Simulation summary

Crystal, Functional, "B–H bond length (reacting bond, second reactant) [Å]", "B-H Mayer BO (reacting bond, reactant 2)", Hirshfeld partial charge on the B atom of the second reactant [e]
homogeneous gas reaction in which IrH3F3 and BH3 swap ligands to yield IrH4F2 and BH2F, ωB97X-D3(BJ), 1.20, 0.98, 0.18